alpha-Zn2BaAs2 [Pnma, No. 62], Vac_{Ba} center, in the growth that favours it most / r²SCAN with HSE06 band edges / defect formation energy E^f for a mid-gap Fermi level: 0.00 eV